Computed values

Compound	Space group	System	Theory	Result
CuRuGe24Si32P6	P1, triclinic	-	r2SCAN	crystallographic density Dx 3.75 g/cm³; decomposition energy ΔEd (compound minus competing phases) 99 meV atom⁻¹; atomisation energy per atom 4.24 eV per atom; N(EF) 0.16 per eV per atom
Au17Ba2	R-3m, rhombohedral	spin-paired calculation	r2SCAN+rVV10	bulk modulus 122 GPa
NiHoSi2(131) slab	Cmcm, orthorhombic	-	RPBE	energy of nitrogen adsorption with the revised Perdew–Burke–Ernzerhof (RPBE) functional -0.72 eV
TlRbS4(111) slab	P4/nbm, tetragonal	-	r2SCAN+rVV10	surface energy per unit area 0.29 J m-2